Simulation summary

We ran r2SCAN meta-GGA on Pb3BaO4 (P-62c) and found that its ρ is 8.13 g cm⁻³, its decomposition energy ΔEd (compound minus competing phases) is -9 meV per atom and its E_coh is 4.41 eV atom⁻¹.